## SnGeO4 in No. 119
PBE+D3(BJ) results
theoretical E_g (direct): 1.288 eV

## Mg2SnGeO6 in No. 146, (11-20) biaxial strain, ε = -1%
DFT (PBE) results
theoretical E_g (direct): 2.562 eV

## Mg3Al2N4 in No. 15, uniaxially strained by +2.4% along [100], zero transverse strain
r²SCAN0 results
theoretical E_g (direct): 5.124 eV

## Ge3Si3N8 in No. 174, +1% uniaxial deformation along [0001]
AM05 results
theoretical E_g (direct): 3.175 eV